Calculated properties

Co$_5$Ni$_7$ (C2/m, no. 12) by MEAM (force field) => incompressibility 201 GPa
NbTi$_3$P$_2$ (I4mm, no. 107) by DFT-PBEsol => incompressibility 180 GPa
MnRhNiZn (Pmmm, no. 47) by SevenNet-0 (machine-learned potential) => incompressibility 141 GPa
Co2PdSi2 (P3m1) by PET-OMat-S (machine-learned potential) => incompressibility 157 GPa
Sc$_3$Ga$_2$N$_5$ (I-4m2, no. 119) by DFT (r2SCAN) => incompressibility 163 GPa
Pd$_2$AuCuSn$_4$ (P312, no. 149) by MACE-MPA-0 (machine-learned potential) => incompressibility 81 GPa
MgMn$_2$NbO$_6$ (P1, no. 1) by DFT-PBEsol => incompressibility 148 GPa
InCu2SnBi (C2/m) by MACE-MPA-0 (machine-learned potential) => incompressibility 44 GPa
Fe$_3$Co$_4$Si (I4/mmm, no. 139) by DFT-PBEsol => incompressibility 219 GPa
IrNiZn$_6$ (Pmm2, no. 25) by MACE-MPA-0 (machine-learned potential) => incompressibility 119 GPa
Hg$_3$MgTe$_4$ (R3m, no. 160) by DFT-PBEsol => incompressibility 40 GPa
Nb$_2$Cu$_3$Ir (P6$_3$/mmc, no. 194) by MACE-MPA-0 (machine-learned potential) => incompressibility 197 GPa
BTl$_3$Al$_3$Sb$_7$ (R3m, no. 160) by SevenNet-l3i5 (machine-learned potential) => incompressibility 41 GPa
Ba2AuN (R-3m) by MACE-MPA-0 (machine-learned potential) => incompressibility 36 GPa
La4Li4SiGe3 (C2), on the lattice of La4Zn4SiGe3 by DFT-PBEsol => incompressibility 59 GPa
IrMn (P4/mmm, no. 123) by MACE-MPA-0 (machine-learned potential) => incompressibility 169 GPa